Calculated properties

| crystal | case | functional | calculated bandgap energy [eV] |
|---|---|---|---|
| CoFe | slab cut parallel to the (110) plane, thickness ≈ 10 Å | DFT (r2SCAN) | 0.00 |